crystal  symmetry  case  method  result  measured
NiAcSb  F-43m, no. 216  -  HSE06 hybrid DFT  calculated Eg (direct) 1.33 eV; calculated band gap in the presence of spin-orbit coupling 0.61 eV  -
IrMnLa2N4  P21/m, no. 11  -  r2SCAN meta-GGA  total magnetic moment per atom 0.00 μB per atom  -
W26S53  Pm, no. 6  -  r2SCAN+D4  modulus of elasticity in shear 36 GPa; modulus of elasticity 87 GPa  -
TiMnRu2  Fm-3m  (331) surface  r2SCAN meta-GGA  work function Φ 4.25 eV  -
MoVY2O6  P21/c, no. 14  -  r2SCAN+U  bulk elastic modulus 178 GPa  -
Ba4Sb2Se  I-42d, no. 122  -  r2SCAN+rVV10  modulus of elasticity in shear 18 GPa; modulus of elasticity 46 GPa  -
Ta7C  C2/m  -  r2SCAN meta-GGA  D_calc 15.88 g/cm3; energy relative to competing phases 113 meV/atom; E_coh 8.07 eV per atom; D(EF) 0.84 per eV per atom  -
Mn7Ti10C2  I4/mmm, no. 139  -  r2SCAN meta-GGA  E_f -0.32 eV per atom  -
Zn2Sb2S5  Cmc21, no. 36  -  r2SCAN+rVV10  calculated Eg (direct) 1.45 eV  -
Sn3InZnCs3  P21/m, no. 11  -  r2SCAN meta-GGA  total magnetic moment per atom 0.00 μB per atom  -
RhSe2 (rhodium diselenide)  Fd-3m, no. 227  -  r2SCAN+rVV10  D_calc 6.95 g/cm3; E_coh 4.13 eV per atom; D(EF) 0.551 per eV per atom  RhSe2 (pyrite, Pa-3): density 8.012 g/cm³ (powder, X-ray density)
SrRu2Si  Pnma  -  r2SCAN meta-GGA  E_f -0.04 eV per atom  -